wurtzite AlN with Yb on 25% of the cation sites, stress-free, one quasi-random Al36Yb12N48 cell by HSE06 -> longitudinal bulk acoustic wave velocity along the c axis, open circuit 7.39 km s⁻¹
tetragonal NbAl3 (I4/mmm), titanium incorporated on the aluminum sublattice, Al on 4d in the ideal crystal, tetragonal D0_22 polymorph by r2SCAN (remark: not checked against measurements) -> formation energy above that of the most favorable Ti site, at the Al-rich extreme where the formation energy of a native defect falls to zero 3.74 eV, formation energy above that of the most favorable Ti site, at the Nb-rich extreme where the formation energy of a native defect falls to zero 0.40 eV, ΔE_f relative to the most stable Ti site (midpoint chemical potentials) 1.55 eV